Calculated properties

DyMn$_{6}$Ge$_{6}$ [P6/mmm] by r2SCAN -> theoretical density 8.15 g/cm3, energy relative to competing phases 29 meV atom⁻¹, DOS at the Fermi level 0.25 per eV per atom